Calculated properties

HSE12 run on Co3AuAl4 in P3m1 finished: theoretical bandgap = 0.0 eV
DFT-LDA run on CsIBr6 in P-1, starting from the P-1 structure finished: theoretical bandgap = 1.5 eV
DFT-LDA run on C6H22Br4N2Sn in P-1 finished: theoretical bandgap = 3.9 eV
HSE06 hybrid DFT run on BaMoV2O8 in P-3m1 finished: theoretical bandgap = 0.0 eV